Calculated properties

Calculations on CoRu (#123) with LDA (VWN) yield a density of states within about 0.2 eV of the Fermi level of 1.456 states/eV per atom, a mean Fermi velocity of 3.926 10⁵ m/s and a largest spin moment on one atom of 0.000 μB.